Simulation summary

Al_4 cluster on the clean Ti-terminated TiN(111) surface, before reaction with the surface by PBEsol (remark: the same calculation in r2SCAN+rVV10 missed its lab check; a larger cell may hold a lower, longer shape; the program warned about an electronic state; the slab's magnetism may be an artefact) -> energy of the heaped or upright form less the flat-lying form 1.55 eV
Ti_3 supported on CH$_{3}$-passivated Si(111), every top-layer Si atom capped by a single CH$_{3}$, before reaction with the surface by r²SCAN+rVV10 (remark: this method missed its lab check; rests on an intact structure that is metastable against reacting with the surface) -> energy of the heaped or upright form less the flat-lying form 0.20 eV
a 2-atom Ni cluster on monolayer MoS2, unreacted with the surface by PBEsol (remark: the same calculation in r2SCAN+rVV10 missed its lab check) -> energy of the heaped or upright form less the flat-lying form 2.49 eV
Zn_2 cluster on the clean α-Al$_{2}$O$_{3}$(0001) surface, before reaction with the surface by HSE06+D3(BJ)//r²SCAN+rVV10 (remark: the same calculation in r2SCAN+rVV10 missed its lab check; may include a change of the surface itself; a much lower form may have been missed) -> energy of the heaped or upright form less the flat-lying form 1.52 eV
supported Bi_6 cluster on a single layer of WSe$_{2}$, before reaction with the surface by PBEsol (remark: the same calculation in r2SCAN+rVV10 missed its lab check) -> energy of the heaped or upright form less the flat-lying form -2.22 eV
6-atom Ir nanocluster on the (101) face of α-cristobalite SiO$_{2}$ carrying 2.4 Me3SiO groups/nm² and 2.4 OH groups/nm², before reaction with the surface by rev-vdW-DF2 (remark: the same calculation in r2SCAN+rVV10 missed its lab check; may include a change of the surface itself; an atom lies within the surface; rests on an intact structure that is metastable against reacting with the surface; the flat form isn't level) -> energy of the heaped or upright form less the flat-lying form -0.86 eV